DFT results

Crystal & Space group & System & measured & Functional & Theoretical band gap E_g [eV] \\
\hline
Al₅BN₆ & P6̄2m & - & - & GW (G0W0 from r2SCAN) & 3.90 \\
C₄MoNbTi₂ & R3̄m & (112̄0) surface, 4.6 Å film & - & DFT-HSE06 & 0.00 \\
CuNbO₃ & P1̄ & (010) surface, 13.5 Å film & bulk CuNbO3 (phase not stated): band gap 2.0 eV (approximate) & HISS & 2.79 \\
Hf₃O₁₂Y₄ & P1̄ & - & - & DFT-HSE06 & 5.87 \\
Pt₂SnY & - & (101̄0)-oriented film, about 12 Å thick & - & HISS & 0.00 \\
Rb2TeSeS4 & P1 & - & - & DD-PBE0 & 2.22 \\
Cu₂NiPd & R3̄m & (112̄0) surface, 7.8 Å film & - & HSEsol & 0.00 \\
PdSr₂Zn & R3m & (112̄0) surface, 8.8 Å film & - & DFT-HSE06 & 0.00 \\
Sc3RuCo2Sn3 & P-62m & (10-10) surface, 19.2 Å film & - & DFT-HSE06 & 0.00 \\
geikielite (MgO₃Ti) & - & (101̄1) surface, 8.3 Å film & bulk MgO3Ti (R-3): band gap 3.7 eV (298 K) & DFT-r2SCAN & 3.74 \\
TiWCoPt & Pmmm & - & - & DFT-r2SCAN & 0.00 \\
Mg5Hf3 & P4/mmm & (110) surface, 8.8 Å film & - & DFT-HSE06 & 0.00 \\